Computed values

GGA-PBEsol predicts that Sc4AsSe4 [I4/m] has a c33 of 174.3 GPa, a c44 of 33.99 GPa, a Voigt-Reuss-Hill Poisson ratio ν_VRH of 0.225, a v_L (polycrystal) of 5.149 km s⁻¹, a speed of sound (shear waves, polycrystal) of 3.068 km s⁻¹ and a Debye temperature from elastic constants of 363.3 K.

GGA-PBEsol gives BaNiSi [P4/nmm] a c33 of 23.60 GPa, a c44 of 6.72 GPa, a Voigt-Reuss-Hill Poisson ratio ν_VRH of 0.244, a v_L (polycrystal) of 2.935 km s⁻¹, a speed of sound (shear waves, polycrystal) of 1.708 km s⁻¹ and a Debye temperature from elastic constants of 191.1 K.